First-principles data

Crystal & Symmetry & System & Functional & Heat of formation [eV per atom] & observed \\
\hline
BiO$_4$Ta & C222$_1$, No. 20 & - & DFT (r2SCAN) & -2.24 & - \\
I$_3$Pt & C2/c, No. 15 & - & r2SCAN+rVV10 & -0.18 & I3Pt (phase not stated): formation enthalpy -0.218 eV/atom \\
Sr3Hg2Te2 & R-3m & - & DFT (r2SCAN) & -1.33 & - \\
TiReTc2 & Fm-3m & - & DFT (r2SCAN) & -0.33 & - \\
BaSi$_2$ & R3m, No. 160 & - & DFT (r2SCAN) & -0.37 & BaSi2 (Pnma): formation enthalpy -36.6 kcal/mol (298 K) \\
Ag$_3$I$_5$ & C2, No. 5 & - & r2SCAN+rVV10 & -0.18 & - \\
BeTe$_4$Zn$_3$ & P$\bar{4}$3m, No. 215 & - & r2SCAN+rVV10 & -0.50 & - \\
AcHO & R$\bar{3}$m, No. 166 & - & r2SCAN+rVV10 & -2.39 & - \\
BaCaNi$_4$P$_4$ & P4/mmm, No. 123 & - & DFT (PBEsol) & -0.90 & - \\
LiIn3Bi & Cm & - & r2SCAN+rVV10 & -0.12 & - \\
CsGaO$_4$Si & Pna2$_1$, No. 33 & - & DFT (r2SCAN) & -2.57 & - \\
As$_3$LaNi$_3$OSr & P4/nmm, No. 129 & - & DFT (r2SCAN) & -1.31 & - \\
Cu$_6$HfLu$_5$Si$_6$ & P$\bar{3}$1m, No. 162 & ISPIN = 1 & DFT (r2SCAN) & -0.65 & - \\
AsO$_6$ScSr$_2$ & Cmc2$_1$, No. 36 & - & DFT (r2SCAN) & -2.84 & - \\
SrPtAs & P-6m2 & - & DFT (r2SCAN) & -1.16 & - \\
GeHg$_2$S$_2$Se$_2$ & P2$_1$, No. 4 & - & DFT (r2SCAN) & -0.29 & - \\